With DFT (PBEsol), we obtain for orthorhombic AcNiC2 (Amm2) an atomic volume of 14.5 Å³/atom.
Calculations on ZrAs2O7 (P21) with r2SCAN meta-GGA yield a magnetic moment of 0.00 μ_B/atom.